Calculated properties

As replacing S (next to 6 Sn) in Sn2Pb2S3Se (R3m) (sublattice concentration 1/12) was studied in LDA (remark: doubtful: it includes the strain energy of another functional's geometry), where its ΔE_sub equals 1.04 eV.

Within LAK, Hg substituting for Al in CsAlO2 (I41/amd) (under -1% of biaxial strain in the (001) plane, 1 in 8) (remark: doubtful: it includes the strain energy of another functional's geometry) is found to have a ΔE_sub of 10.70 eV.